First-principles data

According to r²SCAN, the asymmetric Σ17 61.9° (1 -5 5)/(-7 -1 1) GB in fluorite-type CoSi₂ with interstitial C (MLFF-screened site, rank 76 out of 107 counting from the most stable, areal solute concentration 0.99 atoms/nm²) (remark: may depend on the cell's size) has a nearest-neighbor C-Si distance (shortest) of 1.79 Å, a Bader charge on the carbon solute of -2.44 e and a carbon solute atomic volume from Voronoi tessellation of 9.4 Å³.

According to r²SCAN, interstitial C at the (111) twin boundary in MnP-type NiSi (2.63 solute atoms per nm²) has a nearest-neighbor C-Si distance (shortest) of 1.90 Å, a nearest-neighbor C-Ni distance (shortest) of 1.99 Å, a Bader charge on the carbon solute of -1.94 e and an increase in normal expansion over the pure, solute-free grain boundary of 0.05 Å.